{"compound": "amorphous HfO2 with 6.7 OH per nm²", "system": "Cl atom (bonded to Si; one of 2 alike) of intact adsorbed SiCl2, coverage 0.84 per nm²", "method": "r2SCAN+rVV10", "remark": "one small patch, and a learned potential made the glass; a bond of the surface opens", "internuclear distance of the chlorine-silicon bond [Å]": 2.12, "height relative to the topmost heavy atom of the surface before adsorption [Å]": 1.6}
{"compound": "bare GaP (110) surface", "system": "reaction NH3(g) → NH2* + H* (dissociative adsorption; NH2 goes to the Ga atom and H to the P atom) at two bonded surface atoms (bare Ga and bare P), slab area 1.25 nm² per cell", "method": "r2SCAN+rVV10", "remark": "this method missed its lab check on barriers", "forward barrier from the adsorbed state [eV]": 1.98, "transition-state energy relative to the separated reactants [eV]": 0.52, "ΔE‡_rev [eV]": 1.03}
{"compound": "TiO2(001) (anatase, initially bare) after HCl adsorption to a surface coverage of 5.5 per square nanometer", "system": "removal of one surface atom as TiCl4(g), 1.28 nm^2 surface supercell", "method": "RPBE//r2SCAN+rVV10", "remark": "not checked against measurements; a rebuilt layer, which a real surface needn't reach; an upper bound; the starting surface has a lower form", "ΔE_rem (minimum over sites found, any ligands supplied by the surface) [eV]": 0.67}
{"compound": "bare Co(0001)", "system": "C atom (in CH3; bonded to 3 H, and to 3 Co of the surface) of reacted ZnMe2 (split into CH3Zn (on Co) and CH3 (on Co)), coverage 1.19 per nm²", "method": "RPBE ΔSCF on r2SCAN+rVV10 geometries", "remark": "its lab check passed, but had no case like this; other products may be lower", "BE(C 1s) relative to the Fermi edge with single-line experimental calibration [eV]": 283.86}
{"compound": "Al(111)/wz-AlN(0001)/Al(111) heterostructure under short-circuit conditions", "system": "8 cation planes thick, fcc Al strained to fit the film, abrupt single-domain model, polarized from bottom to top, with one N vacancy in the layer of cation plane 7 from the bottom, one per 58 Å², neutral cell, planes counted from the interface that the polarization points away from", "method": "r2SCAN+rVV10", "remark": "not checked against measurements; an electrode reconstructed", "layer-resolved defect-induced band shift vs. EF (cation layer 7) [eV]": -0.82, "layer-resolved defect-induced band shift vs. EF (cation layer 8) [eV]": -0.18}
{"compound": "a single Ag adatom on Cu(111) under 1.5% of biaxial tension", "method": "transition-state theory on r2SCAN+rVV10", "remark": "not checked against measurements; only a scale, as the barrier is under 3 kT", "jump rate per path along the easiest diffusion direction at 25 °C [s⁻¹]": 2e+11, "jump rate per path along the easiest diffusion direction at 100 °C [s⁻¹]": 2.9e+11, "jump rate per path along the easiest diffusion direction at 250 °C [s⁻¹]": 4.5e+11, "jump rate per path along the easiest diffusion direction at 400 °C [s⁻¹]": 5.6e+11}
{"compound": "m-ZrO2", "system": "point defect Cl_O, 3-fold Zr-coordinated O site, mean distance 2.09 Å, total magnetic moment 1 μB for q = +2 and 0 μB for q = +1", "method": "HSE06 hybrid DFT", "remark": "one charge is never the lowest (negative U); such values missed their lab check", "1D effective phonon energy ħΩ, charge +2, +2/+1 CCD [meV]": 27, "Franck–Condon shift dFC in charge state +1, from the geometry of charge state +2 [eV]": 1.42, "Huang–Rhys factor S for relaxation in charge state +1 from the geometry of charge state +2": 40, "1D effective phonon energy ħΩ, charge +1, +2/+1 CCD [meV]": 31, "spectral width of the emission at T = 0 K (e⁻ capture, initial q = +2) [eV]": 0.57}
{"compound": "alpha-quartz GeO2", "space_group": "P3121", "system": "Cr migration by the interstitial mechanism, path: the lowest for long-range travel along one line, charge +3", "method": "DFT (PBEsol)", "remark": "not checked against measurements", "activation energy for migration [eV]": 0.62}
{"compound": "polar orthorhombic HfO2 (space group 29) with cation-site Y at 12.5% and compensating O vacancies on 3.12% of the O sublattice", "system": "(001) thin film, in-plane biaxial strain 0%, one Hf28Y4O62 quasirandom supercell, homogeneous ferroelectric switching along the polar/spacer layer-exchange path", "method": "DFT (PBEsol)", "remark": "the same calculation in r2SCAN+rVV10 missed its lab check; real films switch at far lower fields", "Ec,int from the path's maximum slope, forward direction [MV/cm]": 8.6, "homogeneous-switching coercive field from the path's steepest slope, backward [MV/cm]": 2.7}
{"compound": "second transition state in the aqueous oxidation of the Si-As bond of SiH2(OH)-AsH2 (a cluster model of arsenic-doped silicon) by H2O2 with NH3", "system": "3 further explicit waters, etchant at 1 mol/L, its parts already together, multistep oxidation; at this point: As-O forms, Si-As breaks, O-O breaks and H transfer", "method": "ωB97M-V/SMD//B3LYP-D4", "Si-As Wiberg bond order (bond to the leaving group)": 0.58, "IAO charge on the central Si atom [e]": 1.13, "IAO charge on the leaving As [e]": -0.26}
{"compound": "Ta4N3", "space_group": "I4/mmm", "system": "Mn migration by the interstitial mechanism, vacancy-ordered rock-salt structure", "method": "r2SCAN meta-GGA", "net atomic charge of Mn from Bader analysis, lowest-energy state [e]": -1.14, "m_Mn, lowest-energy state [μB]": 0, "relaxation volume in the lowest-energy state [Å³]": 12.4, "minimum Mn-Ta distance in the ground state [Å]": 2.20}
{"compound": "cubic Y2O3", "space_group": "Ia-3", "system": "Ge_Y–V_O complex, charge 0, spin 1/2, on the Y site with 6 O at a mean 2.28 Å, about C1 symmetry, nucleus: Y with 5 O at 2.16 to 2.35 Å, 3.68 Å from the atom with the most spin", "method": "HSE06 hybrid DFT", "remark": "this charge is never the stable one; the isotropic part lacks core polarization", "smallest-magnitude principal value of the ⁸⁹Y hyperfine tensor [MHz]": -9.60, "intermediate-magnitude principal component of A(⁸⁹Y) [MHz]": -9.75, "yttrium-89 principal hyperfine coupling of greatest magnitude [MHz]": -15.7}
{"compound": "clean Ru(0001)", "system": "C atom (bonded to N and 3 C) of intact adsorbed Ta(NtBu)(NEt2)3, areal coverage of 0.63 per square nanometer", "method": "PBEsol ΔSCF on r2SCAN+rVV10 geometries", "remark": "its lab check passed, but had no case like this", "BE(C 1s) relative to the Fermi edge with single-line experimental calibration [eV]": 286.08}
{"compound": "amorphous In-Ga-Zn oxide (In:Ga:Zn = 4:2:3)", "system": "O atom (neighbours Zn at 2.01 Å (which has 5 O), In at 2.11 Å (5 O), In at 2.12 Å (5 O), Ga at 2.15 Å (5 O); 2.77 Å from the defect) at an O vacancy (charge +2; the missing O was bonded to 2 In and 1 Ga; nearest metals In at 2.3 Å, In at 2.3 Å, Ga at 2.4 Å, Zn at 2.6 Å and Zn at 3.4 Å), 1 eV broadening, energy scale calibrated to ZnO's measured peak", "method": "r2SCAN with half a core hole", "remark": "not checked against measurements; a learned potential made the glass", "O K-edge absorption intensity at the top of peak 1 of 3 (as a cross section) [Mb]": 0.95, "peak absorption cross section at the oxygen K edge (2nd peak out of 3) [Mb]": 1.16, "absolute height of the 3rd of 3 oxygen K-edge absorption peaks [Mb]": 0.58}
{"compound": "gaseous SiCp", "system": "name: (cyclopentadienyl)silicon", "method": "binary-encounter-Bethe (BEB) theory on G0W0 levels//ωB97X-D3(BJ)", "remark": "not checked against measurements", "total ionisation cross section σ_ion for 8 eV electrons [Å²]": 0.608, "total ionisation cross section σ_ion for 10 eV electrons [Å²]": 1.33, "total ionisation cross section σ_ion for 12 eV electrons [Å²]": 2.62, "total ionisation cross section σ_ion for 15 eV electrons [Å²]": 4.68, "total ionisation cross section σ_ion for 20 eV electrons [Å²]": 8.17, "total ionisation cross section σ_ion for 30 eV electrons [Å²]": 12.9}
{"compound": "HfZrO4", "space_group": "Pc", "system": "Ta_Hf–Y_Zr complex, polar orthorhombic phase, alternating Hf/Zr (001) layers, charge state -1, S = 1/2, approximately C1 symmetry", "method": "HSE06 hybrid DFT", "combined contribution of all hafnium atoms to the net spin magnetisation [electrons]": 0.01, "combined contribution of all oxygen atoms to the net spin magnetisation [electrons]": 0.23, "combined contribution of all tantalum atoms to the net spin magnetisation [electrons]": 0.69, "combined contribution of all yttrium atoms to the net spin magnetisation [electrons]": 0.00, "combined contribution of all zirconium atoms to the net spin magnetisation [electrons]": 0.07}